Calculated properties

## near-interface O vacancy in interface model 3 of SiO₂ on Si(001), z = 0.4 Å into amorphous SiO₂, with z = 0 at interface 1
r2SCAN meta-GGA results
remark: one site in one model; one charge is only metastable; the same calculation in HSE06 missed its lab check
trap energy E_T − E_V for the +2/0 transition, referenced to the Si valence band: -1.34 eV
trap energy E_T − E_V for the +1/0 transition, referenced to the Si valence band: -2.68 eV

## O vacancy with added H near the interface of Al-doped HfO₂/SiO₂ on Si(001), 0.5 Å into the amorphous SiO2 from interface 2, the first interface of SiO2 with HfO2
HSE06 hybrid DFT results
remark: one site in one model; the passivant doesn't stay bonded at the defect; includes a wider rearrangement of the stack; this method missed its lab check
trap energy E_T − E_V for the +1/-1 transition, referenced to the Si valence band: 0.67 eV

## near-interface Si vacancy in Si₂N₂O/Si(001), Δz = 3.5 Å into Si from interface 2, site with coordination 4 (all Si)
TASK results
remark: one site in one model; a nearby site is lower; a lower state of another sort isn't counted; includes a wider rearrangement of the stack; the carrier is trapped on other atoms nearby; not converged with the cell's size; the same calculation in HSE06 missed its lab check
trap energy E_T − E_V for the 0/-1 transition, referenced to the Si valence band: 0.64 eV

## O vacancy close to the Si(001)/HfO₂ interface, 6.5 Å into amorphous HfO₂ from interface 1, the upper Si(001) face against HfO₂
TASK results
remark: one site in one model; a lower structure may be missing; the same calculation in HSE06 missed its lab check
trap energy E_T − E_V for the +2/+1 transition, referenced to the Si valence band: 0.68 eV